* hexagonal Zn2RuSi [P63/mmc, #194], (10-10) face, 6.9 Å film: r²SCAN surface energy γ 1.9 J m-2
* orthorhombic SnFe [Cmmm, #65]: MS-B86bl magnetic moment per atom 1.0 Bohr magnetons per atom
* hexagonal SnCu3 [P63/mmc, #194]: HSE12s density of states within about 0.4 eV of the Fermi energy 0.205 states/eV per atom
* tetragonal PtCoFe9Mn [P4mm, #99], copper substituting for iron (site 2 of 6), 1 in 18: r²SCAN+rVV10 (remark: doubtful: it includes the strain energy of another functional's geometry) energy of substitution 0.6 eV
* hexagonal In4Co2Sc3 [P-6, #174]: PBEsol density of states within about 0.4 eV of the Fermi energy 0.611 states/eV per atom, spin polarization near E_F -10.99 %, largest single-site spin moment (m_max) 0.527 μ_B
* ZrHfS2Te2, 2D slab: HSEsol work function 5.1 eV
* orthorhombic Hg4CdSSe4 [Imm2, #44], (0 1 0) face, 4.3 Å film: r²SCAN conduction band minimum below the vacuum level 4.2 eV
* MnIn2S2Se2 [Cm], Cu substituting for Mn, 1 in 4: r²SCAN density of states within about 0.4 eV of the Fermi energy 0.176 states/eV per atom, spin polarization near E_F 42.48 %, total spin moment per cell 4.116 μ_B, largest single-site spin moment (m_max) 4.175 μ_B
* rhombohedral AlInAsSb [R3m, #160], neutral indium-site vacancy (next to 1 As and 3 Sb), 32-atom cell, from the pure elements: r²SCAN (remark: doubtful) defect formation energy 2.1 eV
* cubic Ir3Nb [Pm-3m, #221], antimony substituting for iridium, 1 in 24: rev-vdW-DF2 (remark: doubtful: it includes the strain energy of another functional's geometry) energy of substitution 2.6 eV
* monoclinic RuOsNa2F12 [C2, #5]: PBEsol magnetic moment per atom 0.4 Bohr magnetons per atom
* hexagonal AlSc2N [P63/mmc, #194]: HSE06 density of states within about 0.4 eV of the Fermi energy 0.407 states/eV per atom, Hill shear modulus 87.16 GPa, E_VRH 209.1 GPa, stiffness matrix element C11 233.0 GPa, stiffness matrix element C12 60.32 GPa, stiffness matrix element C13 53.31 GPa
* orthorhombic W2VSi6 [C222, #21], (0 0 1) face, 19.3 Å film: PBEsol work function 4.4 eV
* tetragonal Pt2NbMg [P4/mmm, #123]: PBEsol (remark: doubtful) average Fermi velocity 6.055 10⁵ m/s
* TiZrI4, 2D slab: r²SCAN+D3(BJ)-ATM ionization energy 4.3 eV
* tetragonal Ga2ZnMgSr [I-4m2, #119], (1 0 0) face, 4.4 Å film: PBEsol (remark: doubtful) density of states within about 0.2 eV of the Fermi energy 0.500 states/eV per atom